{"compound": "In7PN4Sb2", "space_group": "No. 160", "method": "PBEsol", "formation energy from the elements [eV/atom]": 0.14}